Cu2 S4 Sn1 Zn1 (I4̄2m, #121), substitutional Ta impurity at the Zn site, sublattice concentration 1/4 by DFT (r2SCAN) -> calculated gap between filled and empty levels 0.000 eV
Co1 Sc1 Si2 Ti1 (C2/m, #12), neutral Sc-on-Ti antisite defect, 30 atoms per supercell by vdW-DF3-opt2 -> density of states within about 0.4 eV of the Fermi level 0.661 states/eV per atom
Ni2In3Bi (Fmm2) by hybrid DFT (HSE06) -> density of states within about 0.4 eV of the Fermi level 0.370 states/eV per atom
Pt1 Te2 (C2/m, #12), 2D sheet, layer number N = 1 by r²SCAN+D3(BJ) -> electron affinity 4.08 eV
Mn2 Zn5(001) surface (C2/c, #15), 10.2 Å slab by hybrid DFT (HSE06) (remark: not the ground state; doubtful: it includes the strain energy of another functional's geometry) -> surface energy 1.21 J/m²
ordered ZnSe₀.₆Te₀.₄ (R3m, #160) by PET-OMat-S+D3(BJ) (machine-learned potential) -> bulk modulus 55 GPa
O1 Sn2 Sr6 (P2₁/c, #14), neutral Sr vacancy (site 3 of 3), 36 atoms per supercell by DFT (PBEsol) -> mean outward shift of the defect site's first shell of neighbours 0.165 Å, largest shift of a host atom 0.352 Å
Bi1 K1 Mg2 Rb1 Sb1 (Imm2, #44) by PET-OMAD-S (machine-learned potential) -> bulk modulus 20 GPa
Co1 Hf4 P1(101) surface (P4/mcc, #124), 4.0 Å slab by DFT (r2SCAN) -> surface energy 1.91 J/m²
LaYSbTe (R3m), neutral Te vacancy, 28-atom cell by hybrid DFT (HSE06) -> density of states within about 0.4 eV of the Fermi level 0.378 states/eV per atom
Ge2Te3 (R-3m), sheet, 1 layer by DFT (r2SCAN) -> calculated band gap 0.00 eV
Ni8 Pt1(100) surface (I4/mmm, #139), 11.2 Å slab by HSEsol (remark: doubtful: the cells may be in different spin or electronic states, so their differences needn't come from the stated change) -> density of states within about 0.2 eV of the Fermi level 0.212 states/eV per atom, spin polarisation near the Fermi level 2.03 %, largest spin moment on one atom 1.182 μB
Cu1 Mo1 Ti2(110) surface (P4/mmm, #123), 8.9 Å slab by DFT (PBEsol) -> surface energy 2.25 J/m²
Ir2 Si3 Ti3 (Cmcm, #63) by hybrid DFT (HSE06) -> density of states within about 0.4 eV of the Fermi level 0.445 states/eV per atom
Hf1 In1 Pd6 (P4/mmm, #123), neutral Pd-on-Hf antisite defect, 32 atoms per supercell by DFT (r2SCAN) -> mean outward shift of the defect site's first shell of neighbours 0.007 Å, largest shift of a host atom 0.018 Å
As5 Ga5 In1 P1 (Pm, #6), substitutional Zn impurity at the Ga site (site 4 of 5), sublattice concentration 1/10 by DFT (r2SCAN) -> substitution energy 0.80 eV
Co1 Fe2 Ga8 Ru5 (I4/mmm, #139) by DFT (r2SCAN) (remark: doubtful) -> density of states within about 0.4 eV of the Fermi level 0.572 states/eV per atom, spin polarisation near the Fermi level -20.72 %, largest spin moment on one atom 2.418 μB, energy of mixing from FeCo3Ga4 and FeRu3Ga4 in the P4/mmm structure 3.499 meV/atom
S1 Sb1 Sc2 (R3m, #160), neutral S vacancy, relative to the pure elements, supercell of 28 atoms by MS1 (remark: doubtful: it includes the strain energy of another functional's geometry) -> defect formation energy 4.50 eV
Pt2 Sc1 Si2 (P4/nmm, #129), substitutional Ta impurity at the Sc site, sublattice concentration 1/8 by DFT (r2SCAN) -> lattice constant a 3.870 Å, lattice constant c 10.70 Å, mean distance from the doped site to its 16 nearest neighbours 3.147 Å, change in volume per atom -0.911 %
PtNiRu2 (P4mm) by DFT (PBEsol) -> bulk modulus 293 GPa
Ba1 Mg1 O2(100) surface (P4/nmm, #129), 9.8 Å slab by hybrid DFT (HSE06) -> ionization potential 4.83 eV
K2SnBr4 (C2/m) by DFT (r2SCAN) -> calculated smallest direct gap 2.842 eV
Zr6CoSi2 (P31m), neutral O interstitial, 27-atom cell, from the pure elements by DFT (r2SCAN) -> defect formation energy -4.15 eV
Cd2 Mg1 S3 (P3m1, #156), substitutional Bi impurity at the S site (site 1 of 6), sublattice concentration 1/18 by PBEsol+D3 -> net spin moment of the cell 0.999 μB, largest spin moment on one atom 0.242 μB